Calculated properties

Calculations on Sr8MgAg2 (C2/m) with r2SCAN yield a DOS at EF of 0.83 per eV per atom.
Calculations on tetragonal Au1 Ru2 Y3 (No. 123) with r2SCAN yield a DOS at EF of 0.49 per eV per atom.